DFT results

Task: estimate the DFT (r2SCAN) result for an O atom (bonded to 2 In and 1 Ga; 3.26 Å from the defect) at an O vacancy holding one H (charge -1; as H on metal; the missing O was bonded to 3 In; nearest metals In at 1.6 Å, In at 1.9 Å, In at 2.1 Å, Zn at 3.0 Å and Zn at 3.3 Å) in amorphous InGaZnO4 of low density (4.75 g/cm³) (remark: such values missed their lab check; a learned potential made the glass; it may ionize in a larger cell; metals trap two of the electrons, and in HSE06 such forms are almost never as stable as charge +1).
Answer: quadrupole coupling C_Q of ¹⁷O 2.98 MHz and field-gradient asymmetry η 0.64